Computed values

[r²SCAN] WReSe4 in Cm, sheet, 2 layers: work function φ = 4.23 eV
[PBEsol] AgInSn in P3m1, (112̄0)-oriented surface, 6.8 Å film: work function φ = 4.20 eV
[PBEsol] C49-titanium disilicide, (001)-oriented surface, 7.1 Å film: work function φ = 4.49 eV [experimental value: TiSi2 (Fddd): work function = 3.95 eV]
[PBE] CoGe₃Hf₃Pd₂ in Amm2, (010)-oriented surface, 17.7 Å film: work function φ = 3.69 eV